1. hexagonal Ti5In (P-62m), biaxially strained by +1% in the (0001) plane, cell otherwise fixed: DFT-PBEsol density of states within about 0.2 eV of the Fermi energy 0.942 states/eV per atom, energy difference ΔE with respect to the unstrained lattice 2.941 meV per atom, mean in-plane stress σ∥ (positive = tensile) 2.633 GPa
2. tetragonal TaMoVCrC2 (P4mm): DFT-PBEsol density of states within about 0.2 eV of the Fermi energy 0.523 states/eV per atom
3. orthorhombic MgHfZnGa (Pmmm), biaxially strained by +2.25% in the (010) plane, cell otherwise fixed: DFT-r2SCAN density of states within about 0.2 eV of the Fermi energy 0.322 states/eV per atom, mean Fermi speed 6.523 10⁵ m/s, energy difference ΔE with respect to the unstrained lattice 11.70 meV per atom, mean in-plane stress σ∥ (positive = tensile) 4.544 GPa
4. Ga3SbN3As (P3m1), on the lattice of Ga3AlN3As: BLYP density of states within about 0.2 eV of the Fermi energy 0.143 states/eV per atom
5. tetragonal Hf2RhAu3 (P4mm), under uniaxial strain of +1% in the [110] direction: DFT-PBEsol density of states within about 0.2 eV of the Fermi energy 0.442 states/eV per atom, energy difference ΔE with respect to the unstrained lattice 1.417 meV per atom, σ (uniaxial, tension positive) 2.634 GPa
6. rhombohedral NiCoSe2 (R-3m): PBEsol+SOC density of states within about 0.2 eV of the Fermi energy 0.942 states/eV per atom, largest atomic spin magnetic moment 0.542 Bohr magnetons, largest orbital moment magnitude on any atom 0.153 Bohr magnetons
7. fcc Au, uniaxial [110] strain of +3%, laterally clamped: DFT-PBEsol density of states within about 0.2 eV of the Fermi energy 0.290 states/eV per atom, mean Fermi speed 13.23 10⁵ m/s, direction-averaged Drude plasma frequency 8.802 eV, bulk resistivity × MFP, directional mean 8.535 10⁻¹⁶ Ω m², σ (uniaxial, tension positive) 5.681 GPa [expt.: unstrained Au (Fm-3m): plasma energy 9 eV (Drude, interband term separate)]
8. trigonal CaHg2Sb2 (P-3m1): DFT (LDA) density of states within about 0.2 eV of the Fermi energy 0.134 states/eV per atom, elastic tensor component C11 76.82 GPa, elastic tensor component C12 49.06 GPa, elastic tensor component C13 30.54 GPa, elastic tensor component C33 68.13 GPa, elastic tensor component C44 -7.25 GPa
9. Al5N2P2Sb (R3m): DFT-HSE06 (remark: doubtful) density of states within about 0.2 eV of the Fermi energy 0.154 states/eV per atom
10. T′-La2CuO4 (I4/mmm): DFT-PBEsol density of states within about 0.2 eV of the Fermi energy 0.132 states/eV per atom
11. YTiN2 (R-3m), on the lattice of YHfN2: r2SCAN+D3(BJ)-ATM density of states within about 0.2 eV of the Fermi energy 0.384 states/eV per atom, mean Fermi speed 5.014 10⁵ m/s
12. tetragonal Zr2CuAl2 (P4/mbm): HISS density of states within about 0.2 eV of the Fermi energy 0.347 states/eV per atom
13. tetragonal CaRh2TlPb (I4mm), at 5 gigapascals: r2SCAN+rVV10+SOC density of states within about 0.2 eV of the Fermi energy 0.414 states/eV per atom
14. MgAg3 (P63/mmc), on the lattice of PdAg3: DFT-HSE06 density of states within about 0.2 eV of the Fermi energy 0.186 states/eV per atom
15. omega-Ti, uniaxial [1-100] strain of +2.4%, laterally clamped: DFT-HSE06 (remark: doubtful: the average over energy may be far from the value at the Fermi level itself, and can even change the other way) density of states within about 0.2 eV of the Fermi energy 0.382 states/eV per atom
16. rhombohedral Ga2NAs (R3m), at 3 gigapascals: AM05 density of states within about 0.2 eV of the Fermi energy 0.121 states/eV per atom
17. rhombohedral BaMgAg2 (R-3m): DFT (LDA) density of states within about 0.2 eV of the Fermi energy 0.527 states/eV per atom, mean Fermi speed 5.750 10⁵ m/s
18. Ga2AlN2P (P3m1), +2% biaxial strain in the (11-20) plane, other dimensions held: LAK density of states within about 0.2 eV of the Fermi energy 0.049 states/eV per atom
19. rhombohedral PbZn4S4Te (R3m): TASK density of states within about 0.2 eV of the Fermi energy 0.098 states/eV per atom
20. tetragonal CuAl7 (P4/mmm), lattice parameters set to AgAl7 values: LDA+SOC (remark: doubtful) density of states within about 0.2 eV of the Fermi energy 0.378 states/eV per atom
21. rhombohedral CaYSbS (R3m): LDA (VWN) density of states within about 0.2 eV of the Fermi energy 0.107 states/eV per atom
22. orthorhombic CrIr5 (Cmmm): WC density of states within about 0.2 eV of the Fermi energy 0.797 states/eV per atom, near-EF spin polarization 19.48 %, largest atomic spin magnetic moment 1.312 Bohr magnetons
23. TiMo2TaSi4 (Pmm2), -1.5% uniaxial strain along [010]: DFT-HSE06 density of states within about 0.2 eV of the Fermi energy 0.342 states/eV per atom, energy difference ΔE with respect to the unstrained lattice 3.026 meV per atom, σ (uniaxial, tension positive) -3.872 GPa
24. hexagonal SrIn5 (P6/mmm): DFT-HSE06 density of states within about 0.2 eV of the Fermi energy 0.479 states/eV per atom